compound	space group	theory	result
PuHfBr₆	C2/m, monoclinic	r2SCAN+rVV10	hole density of states mass 6.1 m_e; effective density of valence states at 300 K 3.8e+20 per cm³; distance to the next valence band of its spin 0.24 eV
LuSAt	Pmmn	r2SCAN+rVV10	hole density of states mass 0.66 m_e; effective density of valence states at 300 K 1.3e+19 per cm³; distance to the next valence band 0.38 eV